compound & symmetry & method & electron density of states mass [m_e] & effective density of conduction states at 300 K [per cm³] & distance to the next conduction band [eV] & hole mass [m_e] & hole density of states mass [m_e] & effective density of valence states at 300 K [per cm³] \\
\hline
K$_3$Tb$_2$ScS$_6$ & C2/m & r2SCAN+rVV10 & 1.5 & 4.4e+19 & 0.39 & 0.83 & 1.6 & 5e+19 \\